Computed values

ordered Li2Se0.5S0.5 (P4/mmm, no. 123) by WC → alloy formation enthalpy from the Fm-3m parent compounds Li2S and Li2Se 5.965 meV per atom